Formula	Symmetry	System	Theory	Remark	Result
amorphous InGaZnO4	-	In atom (bonded to 6 O; 3.76 Å from the defect) at an O vacancy holding one H (charge -1; as H on metal; the missing O was bonded to 2 In and 2 Zn; nearest metals Zn at 1.8 Å, Zn at 2.0 Å, In at 2.1 Å, In at 2.6 Å and Zn at 3.8 Å)	DFT (r2SCAN)	not checked against measurements; a learned potential made the glass; it may ionize in a larger cell; metals trap two of the electrons, and in HSE06 such forms are almost never as stable as charge +1; without the cell's charged background, about 0.2 eV higher per unit of positive charge; with the core hole its sign may differ	initial-state In 1s binding energy relative to the average for indium in the defect-free film -0.32 eV; initial-state In 1s core-level binding energy shift relative to the same atom in the defect-free structure -0.35 eV
MgZnO$_{2}$ in space group Pmc2₁ with 3.12% Ga substitution on the Mg sublattice, 6.6×10²⁰ cm⁻³	-	ordered alloy phase, periodic dopants in the neutral charge state, undoped r2SCAN lattice vectors, spin-orbit effects omitted	DFT (r2SCAN)	not checked against measurements	change in VBM energy due to doping, with the host atom cores as reference -0.016 eV; Bloch spectral weight of the VB edge 97 %; VBM weight on Ga 0.0 %; shift of the conduction band minimum on doping, referenced to the host atomic cores -0.098 eV; conduction-band-edge spectral weight after doping 98 %; Ga character of the CBM 2.3 %
β-gallium oxide	-	Li–Fe defect pair (Li$_{\mathrm{i}}$–Fe$_{\mathrm{Ga}}$), charge +1, spin 5/2, on the Ga site with 6 O at a mean 2.00 Å, about C1 symmetry, nucleus: O with 3 Ga at 1.87 to 2.08 Å and 1 Fe at 2.11 Å, 2.11 Å from the atom with the most spin	r2SCAN on HSE06 geometries	-	oxygen-17 quadrupole coupling constant (QCC) -2.44 MHz; spin-up minus spin-down electron count in the atom's Voronoi cell 0.087 electrons
bixbyite indium oxide	-	W–N defect pair (W$_{\mathrm{In}}$–N$_{\mathrm{O}}$), charge +2, C1 symmetry, local vibrational mode: the highest of 6, mainly a stretch of W-N	PBEsol at r2SCAN's lattice	its lab check passed, but had no case like this	harmonic vibrational wavenumber 891 cm^-1
elementary step AlH(N(CH$_{3}$)$_{3}$)(ads) → Al(N(CH$_{3}$)$_{3}$)(ads) + H(ads) on NiAl(100) with Al termination	-	-	rev-vdW-DF2	this method puts whole depositions too far uphill	Δ$_{r}$E for separately adsorbed species -0.36 eV
non-crystalline In-Zn oxide of metal composition In:Zn = 1:1	-	In atom (with a share of the trapped electrons; neighbours O at 2.14, 2.15 and 2.21 Å; nearest metal Zn at 2.75 Å; 3.14 Å from the defect) at interstitial H (charge -1; as a hydroxyl; nearest metals Zn at 2.5 Å, Zn at 2.7 Å, In at 2.8 Å, In at 2.8 Å and In at 3.0 Å)	r2SCAN ΔSCF	not checked against measurements; a learned potential made the glass; it may ionize in a larger cell; metals trap two of the electrons, and in HSE06 such forms are almost never as stable as charge +1; without the cell's charged background, about 0.2 eV higher per unit of positive charge	In 3d BE shift vs. mean In BE of the defect-free film -0.12 eV
a-InGaZnO (In:Ga:Zn = 1:4:1)	-	nearest metal to an H on metal at interstitial H (charge -1)	LAK on r2SCAN geometries	such values missed their lab check; a learned potential made the glass; some sites include a lasting rearrangement of the glass; most sites probably have a lower form	absolute ⁷¹Ga C_Q (highest of 21 sites where that metal is Ga) 31.5 MHz; 1σ scatter in the magnitude of C_Q(⁷¹Ga) over 21 sites occupied by Ga 6.3 MHz; average absolute C_Q of ⁷¹Ga, 7 sites with 3 O and 1 H neighbours 17.7 MHz; average absolute C_Q of ⁷¹Ga, 10 sites with 4 O and 1 H neighbours 20.8 MHz; average absolute C_Q of ⁷¹Ga, 4 sites with 5 O and 1 H neighbours 18.8 MHz
SnS-type monolayer of Ge$_{2}$SSe (Ge and S above, Ge and Se below)	-	with no polar displacement, on its own relaxed lattice	DFT (r2SCAN)	not checked against measurements; the gap closes away from the polar form, so it's sensitive to the k-mesh	relative energy E$_{rel}$ with the polar configuration as reference 251.48 meV per 4-atom cell
initially bare Si(100), with buckled dimers (p(2×2)), then modified (added HCl: 6.8 per nm²)	-	recoil ejection of Cl from the surface, kick along the outward normal to the Cl atom, which has 1 Cl-Si bond to the surface and is outermost, 1.18 nm² cell at 0 K	r2SCAN molecular dynamics	not checked against measurements	estimated residual outward kinetic energy of Cl$_{3}$Si after escape, for a recoil energy of 4.811 eV 0.06 eV; estimated residual outward kinetic energy of Cl$_{3}$Si after escape, for a recoil energy of 5.329 eV 0.33 eV; estimated residual outward kinetic energy of Cl$_{3}$Si after escape, for a recoil energy of 6.163 eV 0.46 eV; estimated residual outward kinetic energy of Cl$_{3}$Si after escape, for a recoil energy of 6.502 eV 0.46 eV
MgO	Fm-3m	B on O's site	r2SCAN with HSE06 band edges	an unsure finite-size correction; such peaks were too low in GaN	E$_{em}$ (radiative e⁻ capture, initial charge +4) 2.92 eV
SiO$_{2}$(101) (α-cristobalite, 4.9 single silanols/nm²)	-	band of the symmetric Mo-Cl stretch of Cl bonded to Mo (mixed with the skeletal bend at Mo bonded to two Cl, N and two O; one mode per cell) at the reacting site after the step O-MoOCl3* + NH3 → O-MoOCl2(NH2)* + HCl (earlier: MoOCl4 binds at O-H and loses Cl as HCl), in-plane cell area of 1.6 nm²	rev-vdW-DF2	such values missed their lab check in r2SCAN+rVV10; the product may have lower forms; less sure, as it couples to atoms that were held	ω$_{harm}$ 336 cm^-1
a C dangling bond (backed by three Si) near the interface of SiO2 on the polar faces of 4H-SiC (model 2)	-	0.8 Å into the 4H-SiC from interface 2, the C face, (000-1), of 4H-SiC against SiO2, total charge 0, reaction: C• + H2 → C-H + H	HISS + transition-state theory with a kT/h prefactor	one path at one site in one model; the same calculation in HSE06 missed its lab check	decadic logarithm of the ZPVE-corrected rate constant of the reverse reaction in s⁻¹ at 125 °C 9.7; decadic logarithm of the ZPVE-corrected rate constant of the reverse reaction in s⁻¹ at 400 °C 11.2